{"formula": "Mg3Se2S", "sg": "P-3m1", "xc": "r2SCAN+rVV10", "B0 [GPa]": 72}
{"formula": "NaZr6AlBi", "sg": "P4/nmm", "xc": "r2SCAN meta-GGA", "B0 [GPa]": 60}
{"formula": "Mn₆Ge", "sg": "P1̄", "xc": "r2SCAN meta-GGA", "B0 [GPa]": 75}
{"formula": "Hf2Bi", "sg": "P63/mmc", "xc": "GGA-PBEsol", "B0 [GPa]": 106}
{"formula": "CaNbO₃", "sg": "Pnma", "xc": "GGA-PBEsol", "B0 [GPa]": 176}
{"formula": "YNi₄Ge", "sg": "Cmmm", "xc": "r2SCAN meta-GGA", "B0 [GPa]": 162}
{"formula": "La₂NiSiO₆", "sg": "R3̄", "xc": "r2SCAN meta-GGA", "B0 [GPa]": 190}
{"formula": "Ba₁₁Sb₄Te₅", "sg": "Cc", "xc": "r2SCAN+rVV10", "B0 [GPa]": 30}
{"formula": "KLi₂VS₄", "sg": "I4̄2m", "xc": "r2SCAN meta-GGA", "B0 [GPa]": 29}
{"formula": "V₄AlC₃ MAX phase", "sg": "P6₃/mmc", "xc": "r2SCAN meta-GGA", "B0 [GPa]": 232}
{"formula": "TaW₂B₂", "sg": "P4/mbm", "xc": "r2SCAN meta-GGA", "B0 [GPa]": 322}
{"formula": "LiW₄Si₉P₁₅", "sg": "P3̄m1", "xc": "r2SCAN+rVV10", "B0 [GPa]": 54}
{"formula": "BaAc₂SbTe₂", "sg": "P3̄m1", "xc": "r2SCAN+rVV10", "B0 [GPa]": 46}
{"formula": "ordered GeSe₀.₇₅S₀.₂₅", "sg": "P6₃mc", "xc": "r2SCAN+rVV10", "B0 [GPa]": 33}
{"formula": "CaV₃Sb₄", "sg": "Fmmm", "xc": "r2SCAN meta-GGA", "B0 [GPa]": 56}
{"formula": "Hf₃Os₂Au₂", "sg": "I4/mmm", "xc": "r2SCAN meta-GGA", "B0 [GPa]": 207}
{"formula": "La₃Sb₂Te₃", "sg": "P6₃/mcm", "xc": "GGA-PBEsol", "B0 [GPa]": 49}
{"formula": "Y₂Sc₂C₃", "sg": "I2₁3", "xc": "r2SCAN+rVV10", "B0 [GPa]": 79}
{"formula": "Cu₃AuO₄", "sg": "P6̄m2", "xc": "r2SCAN meta-GGA", "B0 [GPa]": 165}
{"formula": "MgSiF₆", "sg": "Fm3̄m", "xc": "r2SCAN meta-GGA", "B0 [GPa]": 95}
{"formula": "SrMgCl₄", "sg": "I4₁/a", "xc": "r2SCAN+rVV10", "B0 [GPa]": 38}
{"formula": "CuMg(OH)₄", "sg": "P1̄", "xc": "r2SCAN+U+rVV10", "B0 [GPa]": 37}
{"formula": "Mg2ScSbO6", "sg": "R-3", "xc": "r2SCAN meta-GGA", "B0 [GPa]": 159}
{"formula": "Ba₁₂Ni₂Bi₅Te", "sg": "Pm", "xc": "r2SCAN+rVV10", "B0 [GPa]": 27}